Calculated properties

Calculations on paraelectric LiNbO3 [R-3c] with PBE0@PBE yield a computed smallest direct gap of 5.185 eV. When LiNbO3 (R3c) is measured, the smallest direct gap is 3.8 eV (single crystal, optical absorption).
With DFT-r2SCAN, we obtain for SnSi3C4 [No. 215] (remark: without LO-TO splitting) a highest zone-center phonon of 807 cm⁻¹.
Calculations on Ti2CuAl [Pmmm] with DFT-PBE yield a density of states within about 0.2 eV of the Fermi level of 1.014 states/eV per atom, a shear modulus (Hill average) of 53.27 GPa, a Young's modulus (Hill average) of 138.8 GPa, a Drude plasma energy (mean over directions) of 4.532 eV, a resistivity times mean free path, ρλ (mean over directions) of 9.076 10⁻¹⁶ Ω m² and a Poisson's ratio (Hill average) of 0.303.
Calculations on In5Al2PAs6 [No. 44] with PBE0 yield a computed smallest direct gap of 1.527 eV.
Calculations on MgHfHg6 [No. 187] with DFT-r2SCAN yield a density of states within about 0.2 eV of the Fermi level of 0.453 states/eV per atom.
With DFT-PBEsol, we obtain for HfZrNb2N4 [Pmm2] (+2% biaxial strain in the (001) plane) a density of states within about 0.2 eV of the Fermi level of 0.428 states/eV per atom, an energy relative to the unstrained cell of 16.30 meV/atom and a mean in-plane stress, positive in tension of 11.77 GPa.
Calculations on SrHfCu10 [No. 191] (+1.5% biaxial strain in the (10-10) plane) with DFT-PBEsol (remark: doubtful) yield a mean in-plane stress, positive in tension of 3.004 GPa.
Calculations on CuBiTe2 [R-3m] with DFT (LDA) yield a formation energy of -0.03 eV per atom. In the lab, CuBiTe2 (phase not stated) shows a formation enthalpy of -61.3 kJ/mol, or -0.159 eV/atom (298 K, EMF).
With SevenNet-l3i5 (machine-learned potential), we obtain for CdGa2GeN4 [I-4] a formation energy of -0.19 eV per atom.
With MS2, we obtain for GeTiO3 [R-3] (-2% biaxial strain in the (0001) plane) an electron effective mass of 1.42 electron masses.
Calculations on BaCaHfZrO6 [No. 82] (+0.5% biaxial strain in the (100) plane) with PBE0@PBE yield a computed smallest direct gap of 6.378 eV.
With GW (G0W0 from PBE), we obtain for t-zirconia (+3% uniaxial strain along [110], other dimensions held) a computed band gap of 5.19 eV. Measurements on unstrained ZrO2 (tetragonal, P42/nmc) find a band gap of 5.8 eV.
With DFT-r2SCAN, we obtain for SnPt2Se6 [P-3m1] (+3% uniaxial strain along [0001]) a density of states within about 0.2 eV of the Fermi level of 0.117 states/eV per atom.
With PET-OMat-S (machine-learned potential), we obtain for Fe5Co3Pd2 [P4/mmm] an elastic constant C44 of 95.64 GPa, a Poisson's ratio (Hill average) of 0.331, a longitudinal speed of sound in a polycrystal of 5.388 km/s, a transverse speed of sound in a polycrystal of 2.710 km/s and an elastic Debye temperature of 390.5 K.
With DFT-PBEsol, we obtain for Co2InNi [Cmmm] (remark: doubtful) a mean distance to the nearest neighbour of 2.593 Å and a lattice constant b of 7.153 Å.
Calculations on Gd2Rh9B6 [No. 191] with PBE+U yield a computed gap between filled and empty bands at the mesh's k-points, which can be wider than the band gap (0 if under 0.1 eV) of 0.00 eV.
Calculations on HfZrSnO6 [P3m1] with DFT-PBE yield a computed band gap of 2.82 eV.
With PET-OMat-S (machine-learned potential), we obtain for ZrSi2N4 [No. 160] (+2.4% biaxial strain in the (0001) plane) an energy relative to the unstrained cell of 16.03 meV/atom and a mean in-plane stress, positive in tension of 7.701 GPa.
With mBJ, we obtain for K2CdSe2O6 [No. 166] (+0.5% biaxial strain in the (0001) plane) a computed smallest direct gap of 5.367 eV.
Calculations on LuNiCuAs [No. 141] with DFT-PBE yield a volume of 16.0 Å³ per atom.
With DFT-r2SCAN, we obtain for TiNbN2 [No. 123] a volume of 10.2 Å³ per atom.
Calculations on a two-dimensional crystal of WMoTe4 (-1.5% biaxial strain in its plane) with DFT-PBEsol (remark: doubtful) yield a density of states within about 0.2 eV of the Fermi level of 0.213 states/eV per atom.
Calculations on InGaPAs [P1] (P1 order with 58% unlike pairs) with PBE+D3 (remark: doubtful: it includes the strain energy of another functional's geometry) yield an energy relative to the I212121 order of -1.920 meV/atom.
With PBE+D3(BJ), we obtain for zinc-blende GaP [F-43m] (+3% shear strain between [110] and [001]) a lowest optical phonon at the zone centre (negative if imaginary) of 355.5 cm⁻¹.